Calculated properties

IrPt (R-3m), neutral platinum vacancy defect, 32-atom host supercell by r²SCAN -> near-Fermi-level density of states (DOS, window half-width ≈ 0.4 eV) 1.228 states/eV per atom
WMoC2 (Imm2), (100) face, 4.4 Å slab by GGA-PBE -> surface energy γ 3.58 J m-2
cubic indium arsenide (F-43m), magnesium on the indium site, x_Mg = 25% by GGA-PBE -> unit-cell parameter a 6.135 angstrom, avg. dopant–NN distance (4 neighbors) 2.625 angstrom, volumetric strain based on volume per atom -1.853 %
InGaP2 (P3m1) by GGA-PBEsol -> unit-cell parameter a 7.985 angstrom, c-axis length 6.554 angstrom